Calculated properties

DFT (r2SCAN) gives a neutral ruthenium-on-silicon antisite defect (site 3 of 3) in monoclinic Pd2PtRu3Si3 (Pm, #6) (36-atom cell, from the pure elements) a ΔEf of 3.07 eV. r2SCAN+rVV10 gives Ge substituting for Al (site 2 of 2) in In4Al2NP5 (Pm) (1 in 4) a substitution energy of 1.81 eV.